First-principles data

With CCSD(T)//ωB97X-D3(BJ), we obtain for the gas-phase electron-impact dissociative ionization e + SO₂Cl₂ → SOCl₂⁺ + O + 2e (remark: not checked against measurements) a thermochemical threshold energy at 0 K of 14.76 eV. With PBE0-D3(BJ)//ωB97X-D3(BJ), we obtain for dissociative electron attachment to gas-phase Mo(CF₃)Cl₅ yielding Cl⁻ and Mo(CF₃)Cl₄ (remark: not checked against measurements) a thermochemical threshold energy at 0 K of -2.07 eV. With CCSD(T)//ωB97X-D3(BJ), we obtain for the gas-phase electron-impact dissociative ionization GaFCl₂ + e⁻ → Cl⁺ + GaFCl + 2e⁻ (remark: not checked against measurements) a thermochemical threshold energy at 0 K of 17.07 eV. With B2GP-PLYP-D3(BJ)//ωB97X-D3(BJ), we obtain for the gas-phase ion-pair formation e⁻ + WCl2Br3 → WClBr3⁺ + Cl⁻ + e⁻ (remark: not checked against measurements) a thermochemical threshold energy at 0 K of 7.00 eV. Calculations on the gas-phase dissociative electron attachment e⁻ + HMe-amd → CH3NC(CH3)NH⁻ + CH3 (parent molecule: N,N'-dimethylacetamidine) with PBE0-D3(BJ)//ωB97X-D3(BJ) (remark: not checked against measurements) yield a thermochemical threshold energy at 0 K of 1.49 eV. With B2GP-PLYP-D3(BJ)//ωB97X-D3(BJ), we obtain for the gas-phase dissociative ionization e⁻ + AlHI2 → AlI2 + H⁺ + 2 e⁻ (remark: not checked against measurements) a thermochemical threshold energy at 0 K of 16.85 eV. Calculations on the gas-phase ion-pair dissociation e⁻ + NbOCl₃ → NbOCl₂⁺ + Cl⁻ + e⁻ with r2SCAN-D4//ωB97X-D3(BJ) (remark: not checked against measurements) yield a thermochemical threshold energy at 0 K of 9.57 eV. Calculations on dissociative electron attachment to gas-phase BO yielding O⁻ and B with B2GP-PLYP-D3(BJ)//ωB97X-D3(BJ) (remark: not checked against measurements) yield a thermochemical threshold energy at 0 K of 6.94 eV. With PBE0-D3(BJ)//ωB97X-D3(BJ), we obtain for the gas-phase dissociative electron attachment e⁻ + FeCp(NH2) → FeCp⁻ + NH2 (remark: not checked against measurements) a thermochemical threshold energy at 0 K of 2.89 eV. Calculations on the reaction SO₂(g) + e⁻ → SO⁻(g) + O(g) with CCSD(T)//ωB97X-D3(BJ) (remark: not checked against measurements) yield a thermochemical threshold energy at 0 K of 4.43 eV. With B2GP-PLYP-D3(BJ)//ωB97X-D3(BJ), we obtain for the gas-phase dissociative electron attachment e⁻ + SiEtF → SiEt + F⁻ (remark: not checked against measurements) a thermochemical threshold energy at 0 K of 2.89 eV. Calculations on the reaction CH₂FBr(g) + e⁻ → CHFBr⁻(g) + H(g) with PBE0-D3(BJ)//ωB97X-D3(BJ) (remark: not checked against measurements) yield a thermochemical threshold energy at 0 K of 2.87 eV. Calculations on the gas-phase ion-pair dissociation e⁻ + MoCl₂(CO)₃ → MoCl(CO)₃⁺ + Cl⁻ + e⁻ with PBE0-D3(BJ)//ωB97X-D3(BJ) (remark: not checked against measurements; a ground state's spin is unsure) yield a thermochemical threshold energy at 0 K of 7.95 eV. With B2GP-PLYP-D3(BJ)//ωB97X-D3(BJ), we obtain for Mo(CO)₃⁻ formation through loss of neutral PH₃ in DEA to gaseous Mo(CO)₃(PH₃) (remark: not checked against measurements) a thermochemical threshold energy at 0 K of 0.10 eV. With PBE0-D3(BJ)//ωB97X-D3(BJ), we obtain for the gas-phase dissociative electron attachment e⁻ + SiCl(NH2)3 → Si(NH2)3⁻ + Cl (remark: not checked against measurements) a thermochemical threshold energy at 0 K of 4.39 eV. Calculations on the gas-phase DEA channel SiH₃(OH) + e⁻ → SiH₃ + OH⁻ with ωB97M-V//ωB97X-D3(BJ) (remark: not checked against measurements) yield a thermochemical threshold energy at 0 K of 3.55 eV. Calculations on the gas-phase ion-pair dissociation e⁻ + SiH₂ClI → SiH₂Cl⁺ + I⁻ + e⁻ with CCSD(T)//ωB97X-D3(BJ) (remark: not checked against measurements) yield a thermochemical threshold energy at 0 K of 8.03 eV. With r2SCAN-D4//ωB97X-D3(BJ), we obtain for the gas-phase dissociative ionization e⁻ + LaCl2(NEtMe) → LaCl(NEtMe)⁺ + Cl + 2 e⁻ (remark: not checked against measurements) a thermochemical threshold energy at 0 K of 10.44 eV. With PBE0-D3(BJ)//ωB97X-D3(BJ), we obtain for the gas-phase ion-pair dissociation e⁻ + CHBr → CBr⁺ + H⁻ + e⁻ (remark: not checked against measurements; a ground state's spin is unsure) a thermochemical threshold energy at 0 K of 11.62 eV. With r2SCAN-D4//ωB97X-D3(BJ), we obtain for the gas-phase dissociative electron attachment e⁻ + Mo(NtBu)2Br → Mo(NtBu)2 + Br⁻ (remark: not checked against measurements; a ground state's spin is unsure) a thermochemical threshold energy at 0 K of 0.91 eV. With B2GP-PLYP-D3(BJ)//ωB97X-D3(BJ), we obtain for the gas-phase ion-pair formation e⁻ + SiF3(SH) → SiF3⁺ + SH⁻ + e⁻ (remark: not checked against measurements) a thermochemical threshold energy at 0 K of 10.98 eV. With PBE0-D3(BJ)//ωB97X-D3(BJ), we obtain for the gas-phase dissociative ionization e⁻ + Pd(acac) → Pd⁺ + acac + 2 e⁻ (acac: acetylacetonato) (remark: not checked against measurements) a thermochemical threshold energy at 0 K of 10.91 eV. Calculations on the gas-phase electron-impact dissociative ionization e + CH₂I → CH₂⁺ + I + 2e with PBE0-D3(BJ)//ωB97X-D3(BJ) (remark: not checked against measurements) yield a thermochemical threshold energy at 0 K of 13.34 eV. With r2SCAN-D4//ωB97X-D3(BJ), we obtain for the gas-phase dissociative ionization e⁻ + Ga(AsH3) → Ga⁺ + AsH3 + 2 e⁻ (remark: not checked against measurements) a thermochemical threshold energy at 0 K of 6.43 eV. Calculations on the gas-phase electron-impact dissociative ionization e + Cu(CO)₃ → Cu(CO)₂⁺ + CO + 2e with ωB97M-V//ωB97X-D3(BJ) (remark: not checked against measurements) yield a thermochemical threshold energy at 0 K of 6.64 eV. With CCSD(T)//ωB97X-D3(BJ), we obtain for the gas-phase electron-impact dissociative ionization e + S(NH₂)₂ → H₂NS⁺ + NH₂ + 2e (remark: not checked against measurements) a thermochemical threshold energy at 0 K of 11.11 eV. With r2SCAN-D4//ωB97X-D3(BJ), we obtain for the gas-phase ion-pair formation e⁻ + SiMe2(SiH3) → SiMe(SiH3)⁺ + CH3⁻ + e⁻ (remark: not checked against measurements) a thermochemical threshold energy at 0 K of 10.56 eV. With CCSD(T)//ωB97X-D3(BJ), we obtain for dissociative electron attachment to gas-phase OsOF₂ yielding F⁻ and OsOF (remark: not checked against measurements; some of this molecule's thresholds have a large triples correction) a thermochemical threshold energy at 0 K of 1.40 eV. With r2SCAN-D4//ωB97X-D3(BJ), we obtain for the gas-phase dissociative ionization e⁻ + Te(tBu)F → Te(tBu)⁺ + F + 2 e⁻ (remark: not checked against measurements) a thermochemical threshold energy at 0 K of 11.49 eV. Calculations on the gas-phase dissociative electron attachment e⁻ + GeClI → GeI⁻ + Cl with CCSD(T)//ωB97X-D3(BJ) (remark: not checked against measurements) yield a thermochemical threshold energy at 0 K of 2.36 eV. With B2GP-PLYP-D3(BJ)//ωB97X-D3(BJ), we obtain for the gas-phase ion-pair formation e⁻ + Mo(CO)(CNMe) → Mo(CNMe)⁻ + CO⁺ + e⁻ (CNMe: methyl isocyanide) (remark: not checked against measurements; a ground state's spin is unsure) a thermochemical threshold energy at 0 K of 15.24 eV. With B2GP-PLYP-D3(BJ)//ωB97X-D3(BJ), we obtain for the EI fragmentation W(C₆H₆)(CO)₃ + e⁻ → [C₆H₆]⁺ + W(CO)₃ + 2e⁻ (gas phase) (remark: not checked against measurements) a thermochemical threshold energy at 0 K of 12.69 eV.